Y₂Ni₃GaGe₄ (space group P-4m2) by r2SCAN meta-GGA -> mean atoms-in-molecules (AIM) basin volume for Y 15.2 Å^3, mean atoms-in-molecules (AIM) basin volume for Ni 14.8 Å^3, mean atoms-in-molecules (AIM) basin volume for Ga 15.5 Å^3, mean atoms-in-molecules (AIM) basin volume for Ge 18.3 Å^3
TlMgCrF6 (space group Ima2) by r2SCAN+U -> mean atoms-in-molecules (AIM) basin volume for Tl 33.6 Å^3, mean atoms-in-molecules (AIM) basin volume for Mg 4.4 Å^3, mean atoms-in-molecules (AIM) basin volume for Cr 7.4 Å^3, mean atoms-in-molecules (AIM) basin volume for F 14.6 Å^3
Pd₂AgSb (space group Fm-3m) by r2SCAN meta-GGA -> mean atoms-in-molecules (AIM) basin volume for Pd 16.9 Å^3, mean atoms-in-molecules (AIM) basin volume for Ag 15.8 Å^3, mean atoms-in-molecules (AIM) basin volume for Sb 19.0 Å^3
BaPd(NO₂)₄·H₂O (space group P2₁/c) by r2SCAN meta-GGA -> mean atoms-in-molecules (AIM) basin volume for Ba 24.0 Å^3, mean atoms-in-molecules (AIM) basin volume for Pd 17.6 Å^3, mean atoms-in-molecules (AIM) basin volume for N 7.9 Å^3, mean atoms-in-molecules (AIM) basin volume for H 2.4 Å^3, mean atoms-in-molecules (AIM) basin volume for O 15.6 Å^3
ScPtP (space group P-6m2) by r2SCAN meta-GGA -> mean atoms-in-molecules (AIM) basin volume for Sc 10.6 Å^3, mean atoms-in-molecules (AIM) basin volume for Pt 22.4 Å^3, mean atoms-in-molecules (AIM) basin volume for P 17.9 Å^3
Y₂W₂Si₂C (space group C2/m) by r2SCAN meta-GGA -> mean atoms-in-molecules (AIM) basin volume for Y 14.9 Å^3, mean atoms-in-molecules (AIM) basin volume for W 18.5 Å^3, mean atoms-in-molecules (AIM) basin volume for Si 20.9 Å^3, mean atoms-in-molecules (AIM) basin volume for C 14.5 Å^3
Mg7Ga5 (space group C2/m) by r2SCAN meta-GGA -> mean atoms-in-molecules (AIM) basin volume for Mg 10.2 Å^3, mean atoms-in-molecules (AIM) basin volume for Ga 32.8 Å^3
Ca₂Rh₃Al (space group R-3m) by r2SCAN meta-GGA -> mean atoms-in-molecules (AIM) basin volume for Ca 12.8 Å^3, mean atoms-in-molecules (AIM) basin volume for Rh 24.0 Å^3, mean atoms-in-molecules (AIM) basin volume for Al 8.9 Å^3
Pt₂PdIn (space group P2₁/m) by r2SCAN meta-GGA -> mean atoms-in-molecules (AIM) basin volume for Pt 17.7 Å^3, mean atoms-in-molecules (AIM) basin volume for Pd 15.7 Å^3, mean atoms-in-molecules (AIM) basin volume for In 13.8 Å^3
AgGeO(AsO₄) (space group C2/c) by r2SCAN meta-GGA -> mean atoms-in-molecules (AIM) basin volume for Ag 16.8 Å^3, mean atoms-in-molecules (AIM) basin volume for Ge 6.2 Å^3, mean atoms-in-molecules (AIM) basin volume for As 7.4 Å^3, mean atoms-in-molecules (AIM) basin volume for O 12.4 Å^3
Mn₂CoNi (space group P4/mmm) by r2SCAN meta-GGA -> mean atoms-in-molecules (AIM) basin volume for Mn 10.9 Å^3, mean atoms-in-molecules (AIM) basin volume for Co 12.7 Å^3, mean atoms-in-molecules (AIM) basin volume for Ni 13.4 Å^3
Nb6CrRu5 (space group Cmmm) by r2SCAN meta-GGA -> mean atoms-in-molecules (AIM) basin volume for Nb 13.6 Å^3, mean atoms-in-molecules (AIM) basin volume for Cr 13.0 Å^3, mean atoms-in-molecules (AIM) basin volume for Ru 18.4 Å^3